{"compound": "BaCaAg2As2", "space_group": "#164", "system": "biaxial ε_∥ = -2%, (11-20) plane", "method": "BEEF-vdW", "E_strain [meV atom⁻¹]": 5.871, "⟨σ_∥⟩ (tension positive) [GPa]": -1.867}
{"compound": "CaCuTeF", "space_group": "#129", "system": "biaxial ε_∥ = -1.5%, (001) plane", "method": "LAK", "E_strain [meV atom⁻¹]": 3.009, "⟨σ_∥⟩ (tension positive) [GPa]": -1.646}